Calculations on GaAl2As3 (P3m1) with PBEsol (remark: without LO-TO splitting) yield a highest optical phonon frequency at Γ of 369 cm⁻¹.
With HSE06@PBE, we obtain for SnSi3Ge4 (P-4m2) (+0.8% uniaxial strain along [001]) a calculated minimum direct band gap of 0.929 eV.
Calculations on GeSi4Sn3 (Cm, #8) ([100] axis strained uniaxially by -1%) with PBEsol yield a density of states within about 0.2 eV of the Fermi energy of 0.040 states/eV per atom, a total energy per atom referenced to zero strain of 0.870 meV per atom and a uniaxial stress (+ tensile, − compressive) of -1.053 GPa.
Calculations on CdSm2YZn4 (R-3m, #166) ([0001] axis strained uniaxially by -2%) with LDA yield a mean ε_trans of 0.389 %.
With r2SCAN, we obtain for rhombohedral IKO3 (initially R3m) (remark: doubtful) a formation energy of -1.10 eV atom⁻¹. In experiments on IKO3 (P1), the formation enthalpy is -508 kJ/mol, or -1.05 eV/atom (298 K).
With PBEsol, we obtain for chalcopyrite N2NaP (I-42d, #122) (biaxially strained by -2.4% in the (001) plane, cell otherwise fixed) a calculated minimum direct band gap of 4.885 eV.
Calculations on Heusler Fe2SnTi (under biaxial strain of -0.5% in the (001) plane) with PET-OMAD-S (machine-learned potential) yield a total energy per atom referenced to zero strain of 0.751 meV per atom and a mean in-plane normal stress in the tension-positive convention of -1.791 GPa.
Calculations on CoGeVO4 (Pnma) with r2SCAN yield a total magnetic moment per atom of 0.00 Bohr magnetons per atom.
Calculations on zinc blende GaN (F-43m, #216) with GW (G₀W₀@PBEsol) yield a calculated minimum direct band gap of 2.916 eV. When GaN (F-43m) is measured, the band gap is 3.23 eV (zincblende, direct, modulated photoreflectance).
With PW91, we obtain for Al2CoNi (P4/mmm, #123) (+3% shear, axes [100] and [001]) a density of states within about 0.2 eV of the Fermi energy of 0.458 states/eV per atom, an average Fermi velocity of 4.879 10⁵ m/s, a spin polarisation of the electronic states near the Fermi level of 20.22 % and a maximum spin magnetic moment on a single atom of 0.530 μ_B.
Calculations on CoNi6Pd (R-3m, #166) with PBEsol yield a V/N of 11.1 Å3/atom.
Calculations on GeMg4Si (P4/mmm, #123) ([100] axis strained uniaxially by +3%) with PBE (remark: without LO-TO splitting) yield a highest optical phonon frequency at Γ of 326 cm⁻¹.
Calculations on Cl3HgSr (R3c, #161) with PET-MAD-S 1.6 (machine-learned potential) yield a formation energy of -1.78 eV atom⁻¹.
With PBE, we obtain for Ga4AlP5 (R3m) a hole effective mass m_h* harmonically averaged over directions of 0.225 m_0.
With r2SCAN, we obtain for MgPd (Pm-3m, #221) (cell parameters taken from PdAl) a density of states within about 0.2 eV of the Fermi energy of 0.411 states/eV per atom and an average Fermi velocity of 8.160 10⁵ m/s.
Calculations on Ba2O6RuTa (Fm-3m, #225) with r2SCAN yield a density of states within about 0.2 eV of the Fermi energy of 0.322 states/eV per atom, a spin polarisation of the electronic states near the Fermi level of -99.82 % and a maximum spin magnetic moment on a single atom of 0.770 μ_B.
With GLLB-SC, we obtain for AsBrCaCd (Pmm2, #25) (under an applied pressure of 1 GPa) (remark: doubtful) a hole effective mass m_h* harmonically averaged over directions of 2.208 m_0.
With MS2, we obtain for FeGa4 (Im-3m, #229) (remark: doubtful) a density of states within about 0.4 eV of the Fermi energy of 0.542 states/eV per atom.
Calculations on an isolated sheet of Br2N2NbY with HSE06 yield a calculated electronic band gap of 1.73 eV.
With PET-MAD-S 1.6 (machine-learned potential), we obtain for CsF6GeNa (F-43m, #216) a shear modulus (VRH average) of 11.00 GPa, a Young's modulus E in the Hill approximation of 29.34 GPa, a C11 of 38.37 GPa, a C12 of 24.83 GPa and a C44 of 15.23 GPa.
With r2SCAN, we obtain for Cl8Hf3Na2 (R3m, #160) (under biaxial strain of +1.5% in the (11-20) plane) an ε_⊥ (normal to the (11-20) plane) of -0.846 %.
With PBEsol, we obtain for ferruccite (NaBF4) (Cmcm) a calculated electronic band gap of 8.00 eV.
With LDA, we obtain for C3Nb2Zr (P-3m1, #164) (remark: doubtful: it includes the strain energy of another functional's geometry) a formation energy of -0.77 eV atom⁻¹.
Calculations on Ba2MoO6Zr (Fm-3m, #225) ([111] axis strained uniaxially by -2.4%) with LDA yield a V/N of 13.3 Å3/atom.